- barium pernitride (BaN2) (Pbcn, #60): r²SCAN net magnetization 0.0 μ_B/atom
- CuF2K3O2 (Cmcm, #63): r²SCAN+rVV10 calculated density 3.05 g cm⁻³, cohesive energy E_c 3.82 eV per atom
- BHf2N (Cmcm, #63): r²SCAN formation energy -1.3 eV per atom
- skutterudite LaP12Ru4: r²SCAN G-modulus 111 GPa, Young modulus 274 GPa
- AsBiSTe2 (R3m, #160): HSE06 with spin-orbit coupling proportion of conduction band edge spin polarization along one axis, HSE06 hybrid functional 50 %, HSE06 spin-splitting energy ΔE at the CBM 15 meV, bandgap calculated using HSE06 with SOC 0.20 eV, HSE06 spin-splitting energy ΔE at the VBM 109 meV, CBM k-linear spin-splitting strength (HSE06+SOC) 1.25 eV Å, overall uniaxial spin fraction at the conduction band minimum in HSE06 50 %
- GaLi2Mg (F-43m, #216): PBEsol atomic volume 17 Å³/atom
- Al2Be2O5 (C2221, #20): r²SCAN net magnetization 0.0 μ_B/atom
- FeN (F-43m), double counting: fixed, bands: r2scan, kelvin: 600, wavelength: 5000: r²SCAN+DMFT at 600 K with no U on the anions and a fixed double counting (remark: as a metal, which may be false) PM-phase bandgap E_g in the DMFT calculation of optical spectra 0.0 eV, DMFT reflectance at 5000 nm 92 %, DMFT-calculated linear absorption coefficient for 5000 nm light 35.5 per μm, optical spectral weight ratio SW_DMFT/SW_band (0.5 eV cutoff) 90 %, solar-weighted absorptance of a smooth, flat surface from dynamical mean-field theory 32 %, daylight transmittance of a 10 nm film of the metal from dynamical mean-field theory 24 %
- Cs2NiSe16 (P42/nbc, #133): r²SCAN+rVV10 r2SCAN-BTE κ_l ∥ a at 300 K 0.29 W/m-K, r2SCAN lattice thermal conductivity κ_L in the b direction at 300 K from the phonon Boltzmann equation 0.29 W/m-K, κ_L along c at 300 K (r2SCAN-BTE) 0.18 W/m-K, mean free path above which phonons carry half of the heat at 300 K (Boltzmann transport, r²SCAN) 3.3 nm, r2SCAN-BTE orientationally averaged lattice thermal conductivity at 300 K in the isotopically pure limit 0.26 W/m-K, r2SCAN BTE 4ph share of heat-carrying phonon scattering at T = 300 K 20.5 %
- Sn3GeTe4 (R3m), temperature: 600, bands: hse06, carriers: electrons, doping: 19: strained cells' stresses (r²SCAN) P-wave modulus M as provided to AMSET 55 GPa
- wurtzite zinc selenide, bands: hse06, direction: fastest, kelvin: 300, field: 100, length: 50, alpha: 0.77: ensemble Monte Carlo (on r²SCAN's valleys corrected by HSE06, with an input set by hand) (remark: with an input chosen by hand) electron v_avg from x = 0 to 50 nm under an applied field of 100 kV/cm 3.46 10⁷ cm/s, electron mobility parallel to the electric field (Monte Carlo) 890 cm2/V·s
- GaSi2As (R3m): Boltzmann transport with scattering in proportion to the density of states (r²SCAN's bands fitted to HSE06's, with spin-orbit coupling) thermopower at 300 K for electron doping of 10²⁰ cm⁻³ in the DOS scattering model -150 μV K⁻¹, Seebeck coefficient α at 300 K for 10²⁰ cm⁻³ hole doping with relaxation time τ ∝ 1/DOS 32 μV K⁻¹